DFT results

amorphous InGaZnO₄ surface with an OH density of 6.9 nm⁻², reaction O-H* + O-ZrCl3* → (O)2ZrCl2* + HCl (later ligand exchange; following O-H* + ZrCl4 → O-ZrCl3* + HCl; the grafted Zr is bonded to one O and one OH of the surface), 1.16 nm² surface cell; RPBE//r²SCAN+rVV10 (remark: not checked against measurements; one patch of a glass that a learned potential made); reaction energy to the separated products 0.98 eV
a-In–Ga–Zn–O with cation ratio In:Ga:Zn = 2:1:2, O atom (neighbours Ga at 1.86 Å (which has 4 O), Ga at 1.86 Å (3 O), In at 2.18 Å (6 O); 5.42 Å from the defect) at an O vacancy holding one H (charge 0; as H on metal; the missing O was bonded to 2 In and 2 Zn; nearest metals Zn at 1.9 Å, In at 2.1 Å, In at 2.3 Å, Zn at 2.4 Å and Ga at 2.7 Å); HSE06 on r²SCAN geometries (remark: a learned potential made the glass; it may ionize in a larger cell; this form is never the stable one in HSE06); l = 0 component of the spin population in the atom's PAW augmentation sphere 0.007 electrons; α minus β p-electron population in the atom's PAW sphere 0.057 electrons
the reaction MoH2Cp2* + H* → MoH2(Cp)* + CpH* on Mo(110) precovered with 4.6 H per nm², 1.75 nm² cell; r²SCAN+rVV10//rev-vdW-DF2 (remark: the same calculation in rev-vdW-DF2 missed its lab check on clean surfaces' barriers; the barrier may be too low, as DFT didn't follow the whole path; DFT didn't follow the whole path); activation barrier with respect to the separately adsorbed reactants 1.28 eV
dissociation of an isolated SnCl₃(OAc) molecule into SnCl₂(OAc) and Cl⁻ upon capture of a free electron; r²SCAN-D4//ωB97X-D3(BJ) (remark: not checked against measurements); thermodynamic threshold energy at 0 K -0.13 eV
amorphous Al₂O₃ surface with an OH density of 7.2 nm⁻², reaction O-H* + SiH3Cl → O-SiH2Cl* + H2, 1.11 nm² supercell; r²SCAN+rVV10 (remark: not checked against measurements; one patch of a glass that a learned potential made; other bonds change too; the slab has a lower form); ΔE_rxn (separated reactants → adsorbed products) -1.27 eV; reaction energy from the separated reactants to the separated products -1.18 eV; reaction energy for desorption of the gaseous product 0.09 eV
pristine Ru(0001), ordered monolayer of the carboxylic acid C12H24O2 (R-COOH → RCOO* + ½ H2, R = undecyl), areal density 4.54 nm⁻², 2-molecule supercell; rev-vdW-DF2 (remark: this kind of calculation missed its lab check); ML thickness (top atom of uncoated substrate to top atom of film, leaving out H) 13.8 Å
amorphous ternary oxide containing indium and zinc in a mole ratio of 5 to 1, In atom (with a share of the trapped electrons; neighbours O at 2.08, 2.20, 2.21 and 2.28 Å; nearest metal Zn at 2.98 Å; 2.12 Å from the defect) at an O vacancy (charge 0; the missing O was bonded to 4 In; nearest metals In at 2.0 Å, In at 2.1 Å, In at 2.3 Å, In at 2.4 Å and In at 3.5 Å); r2SCAN (remark: not checked against measurements; a learned potential made the glass; it may ionize in a larger cell; with the core hole its sign may differ); In 1s BE shift (initial state only) vs. mean In BE of the defect-free film 0.23 eV; initial-state In 1s core-level binding energy shift relative to the same atom in the defect-free structure 0.26 eV
Cu self-adatom on Cu(111) with 25 at.% Pb in the outermost layer; r²SCAN+rVV10 (remark: the added element's arrangement is assumed); adatom–Cu bond length (shortest) at the lowest-barrier diffusion transition state 2.24 Å; height h at the TS of the most favorable hop, above the top atom of the clean surface 1.02 Å; q_Bader at the saddle point of the easiest hop 0.05 e; abs(μ_spin) on the adatom (Hirshfeld, easiest-hop saddle) 0.00 μ_B